Q: What does r2SCAN+rVV10 give for AgFeSiO$_{4}$ [I$\bar{4}$, #82]?
A: The net magnetic moment is 0.00 μB per atom.

Task: estimate the r2SCAN result for YPb [Pnma, #62].
Answer: formation energy -0.65 eV per atom

Q: What does r2SCAN give for ZrAuZn [P6$_{3}$/mmc, #194]?
A: The calculated band gap is 0.00 eV.

Q: What does r2SCAN+rVV10 give for BiBeCl$_{5}$ [Pbcm, #57]?
A: The volume is 27.3 Å³ per atom.

Q: What does r2SCAN+U+rVV10 give for CaMn$_{2}$O$_{4}$ [I4$_{1}$/a, #88]?
A: The net magnetic moment is 0.00 μB per atom.

Task: estimate the r2SCAN result for Li$_{3}$Sn [R$\bar{3}$m, #166].
Answer: density 3.23 g/cm³, energy above competing phases 56 meV/atom, cohesive energy 2.37 eV/atom and states at Fermi level 0.27 per eV per atom

Q: What does BEEF-vdW against the same mixture give for LiCaScF$_{6}$ [P$\bar{3}$1c, #163] (compare: mixture)?
A: The energy in BEEF-vdW above the mixture of its competing phases is -33 meV per atom.

Q: What does r2SCAN give for Na$_{2}$TiO$_{3}$ [Cmcm, #63]?
A: The formation energy is -2.62 eV per atom.
Experimentally, Na2TiO3 (phase not stated) has a formation enthalpy of -1551.6 kJ/mol (298.15 K).